Calculated properties

[r²SCAN] trigonal Mn2SrSb2 [P-3m1], -1% (0001) biaxial strain (remark: not the ground state; doubtful: it relaxed to a cell whose proportions differ from the given one's by over 8%; without LO-TO splitting): highest zone-center phonon frequency = 179 cm-1
[HSE06] Au2CrO2 [P-3m1], on the lattice of Ag2CrO2 (remark: without LO-TO splitting): highest zone-center phonon frequency = 603 cm-1
[GGA-PBEsol] trigonal CGe2Si5 [P3m1], +1.5% shear, axes [11-20] and [1-100] (remark: without LO-TO splitting): highest zone-center phonon frequency = 626 cm-1
[SevenNet-l3i5 (machine-learned potential)] tetragonal AuNi3Fe2 [P4/mmm] (remark: without LO-TO splitting): highest zone-center phonon frequency = 311 cm-1